{"formula": "orthorhombic ErCoSi", "sg": "Pnma", "xc": "r2SCAN meta-GGA", "bulk modulus B [GPa]": 108}
{"formula": "cubic ordered Hf0.25Ti0.75N", "sg": "Pm-3m", "xc": "r2SCAN meta-GGA", "heat of formation [eV/atom]": -1.91}